Simulation summary

Boltzmann equation in r²SCAN+rVV10 predicts that As<sub>3</sub>Ba<sub>3</sub>OTa (space group Pnma) has a share of the lattice thermal conductivity that is tunnelling between modes at 300 K by the Boltzmann equation in r2SCAN of 6.48 %, a ratio of the best direction's lattice thermal conductivity to the worst's at 300 K by the Boltzmann equation in r2SCAN of 2.33, a lattice thermal conductivity in its worst direction at 300 K by the Boltzmann equation in r2SCAN of 1.13 W/(m K), a mean width of the phonons, as a share of their frequency, at 300 K by the Boltzmann equation in r2SCAN of 1.27 % and a mean lattice thermal conductivity at 300 K by the Boltzmann equation in r2SCAN of 2.00 W/(m K).

AMSET without the carriers' screening of phonons (r²SCAN's bands fitted to HSE06's, with spin-orbit coupling) predicts that ordered Cd<sub>0.5</sub>Zn<sub>0.5</sub>Te<sub>0.25</sub>S<sub>0.75</sub> (space group C2) has a share of polar phonons in the pure crystal's scattering of holes at 600 K of 95 %, a ratio of the best axis's peak power factor with holes at 600 K by AMSET to the worst axis's at that doping of 1.1, a peak power factor with holes at 600 K by AMSET along the best axis of 8.1 μW/(cm K²), a conductivity with 10¹⁹ holes per cm³ at 600 K by AMSET of 14 S/cm and a mobility with 10¹⁹ holes per cm³ at 600 K by AMSET of 9 cm²/(V s).

r²SCAN+U predicts that Cd<sub>2</sub>Mn<sub>3</sub>O<sub>8</sub> (space group C2/m) has a bulk modulus of 157 GPa.

r2SCAN gives Ba<sub>4</sub>GaZn<sub>3</sub> (space group Pmm2) a volume of 35 Å³ per atom.

r2SCAN predicts that the (110) surface of Nb2CuAl3 (space group P4332) has a surface energy of 2.3 J/m².

HSE06 predicts that BaMn<sub>2</sub>O<sub>4</sub> (space group P2<sub>1</sub>/m) (remark: without scattering by spins) has a lattice thermal conductivity along a at 300 K by the Boltzmann equation in HSE06 of 9.97 W/(m K), a lattice thermal conductivity along b at 300 K by the Boltzmann equation in HSE06 of 3.13 W/(m K), a lattice thermal conductivity along c at 300 K by the Boltzmann equation in HSE06 of 2.98 W/(m K), a mean lattice thermal conductivity with one isotope of each element at 300 K by the Boltzmann equation in HSE06 of 5.29 W/(m K) and a lattice thermal conductivity in its best direction at 300 K by the Boltzmann equation in HSE06 of 9.97 W/(m K).

the Boltzmann equation for a metal (r²SCAN, scaled by Ziman's formula, with PBEsol's spin-orbit correction) predicts that Au<sub>3</sub>Ba<sub>2</sub>Si (space group Fmmm) has a phonon-limited resistivity at 77 K by Ziman's formula in r2SCAN, with any correction for spin-orbit coupling of 19.04 μΩ cm.

a thermal average over PBEsol's bands (fitted to HSE06's, with spin-orbit coupling) predicts that Ga<sub>2</sub>SiTe (space group I-42d) (carriers: electrons) has an electrons' conductivity mass on HSE06's bands of 0.426 mₑ.

r2SCAN predicts that Co<sub>2</sub>FeNi<sub>8</sub> (space group C2/m) has a shear modulus of 103 GPa and a Young's modulus of 266 GPa.

r2SCAN predicts that the (10-14) surface of Sc2Ni3Be (space group R-3m) (no spin) has a surface energy of 2.0 J/m².

r2SCAN gives VAlB (space group Cmcm) a volume of 11 Å³ per atom.

HSE06+D3 predicts that GaSeCl (space group Pnnm) has a formation energy of -1.0 eV per atom.